Formula	Space group	System	Method	Remark	Result
SrPdIn4	P21/m	Ca substituting for Sr, 1 in 4	HISS	doubtful	near-Fermi-level density of states (DOS, window half-width ≈ 0.4 eV) 0.324 states/eV per atom
SrAuIn2Ge	I4mm	Y substituting for Sr, 1 in 5	r²SCAN	-	near-Fermi-level density of states (DOS, window half-width ≈ 0.4 eV) 0.289 states/eV per atom
Nb₃WMo₄	P4/mmm, #123	-	BEEF-vdW	-	near-Fermi-level density of states (DOS, window half-width ≈ 0.4 eV) 0.602 states/eV per atom
La₃IrAu	Cmcm, #63	-	optB88-vdW	-	near-Fermi-level density of states (DOS, window half-width ≈ 0.4 eV) 0.973 states/eV per atom
MgAuIn	P-62m, #189	V_In[0] center, 27 atoms per supercell	r²SCAN	-	near-Fermi-level density of states (DOS, window half-width ≈ 0.4 eV) 0.307 states/eV per atom
Ti3TaAl2N2	P3m1	O substituting for N (next to 3 Ta and 3 Ti), 1 in 8	AM05	-	near-Fermi-level density of states (DOS, window half-width ≈ 0.4 eV) 0.458 states/eV per atom
ScRhGa₅	P4/mmm, #123	Pd_Rh center, site fraction 1/4	HSE	-	near-Fermi-level density of states (DOS, window half-width ≈ 0.4 eV) 0.238 states/eV per atom
Ba₂TiFeO₆	Fm-3m, #225	Zr_Ti center, site fraction 1/4	HSE	-	near-Fermi-level density of states (DOS, window half-width ≈ 0.4 eV) 0.103 states/eV per atom; spin polarisation near the Fermi level 85.52 %; net μ_spin per cell 16 μ_B; max. atomic spin moment ms 3.978 μ_B
Sr₃Rh₂Zn	R-3c, #167	Srᵢ[0] center, 24 atoms per supercell	optB88-vdW	doubtful: the average over energy may be far from the value at the Fermi level itself, and can even change the other way	near-Fermi-level density of states (DOS, window half-width ≈ 0.4 eV) 0.507 states/eV per atom
TaPd₂	Fmmm, #69	-	MS-B86bl	-	near-Fermi-level density of states (DOS, window half-width ≈ 0.4 eV) 0.486 states/eV per atom
Sc₆Ge₂PTe₃	C2/m, #12	-	GGA-PBEsol	-	near-Fermi-level density of states (DOS, window half-width ≈ 0.4 eV) 0.286 states/eV per atom; polycrystalline shear modulus in the Voigt-Reuss-Hill approximation 48.20 GPa; Young's modulus E in the Hill approximation 119.9 GPa; νH 0.244; isotropic aggregate VP 5.222 km s⁻¹; polycrystalline transverse sound velocity 3.039 km s⁻¹
CoNiPt₂	P-1, #2	-	GGA-PBEsol	-	near-Fermi-level density of states (DOS, window half-width ≈ 0.4 eV) 1.245 states/eV per atom; spin polarisation near the Fermi level -48.80 %; max. atomic spin moment ms 1.921 μ_B; formation energy referenced to the C2/m phases of NiPt and CoPt -1.860 meV atom⁻¹